DFT results

According to HSE06+D3, Ga2Si4O11 (P-1) (remark: doubtful) has a hole conductivity effective mass (directional harmonic mean) of 4.665 m0.

According to LDA, NiN4H6O4 (C2/m) (remark: doubtful) has a hole conductivity effective mass (directional harmonic mean) of 6.147 m0.

According to PBEsol, RaAg2SiS4 (No. 23) has a hole conductivity effective mass (directional harmonic mean) of 0.417 m0.

At the GFN1-xTB (tight binding) level, WSSe (No. 187) (under biaxial strain of +1% in the (0001) plane) (remark: doubtful: it relaxed to a cell whose proportions differ from the given one's by over 8%) shows a hole conductivity effective mass (directional harmonic mean) of 1.145 m0, an E(ε) − E(0) of 2.405 meV/atom and a mean in-plane stress σ_∥ (positive = tensile) of 2.124 GPa.

According to WC, Sc2GeO5 (No. 15) (uniaxial strain ∥ [010]: -1%) has a hole conductivity effective mass (directional harmonic mean) of 2.829 m0.

At the BEEF-vdW level, Ca3Mg6Sb2NAs3 (No. 157) shows a hole conductivity effective mass (directional harmonic mean) of 0.384 m0.

According to r²SCAN, Al2SbAs (R-3m) (remark: doubtful: the gap is so narrow that the bands may be inverted) has a hole conductivity effective mass (directional harmonic mean) of 0.214 m0.

At the HSE06 level, r-BN (6 GPa) (remark: doubtful) shows a hole conductivity effective mass (directional harmonic mean) of 0.842 m0.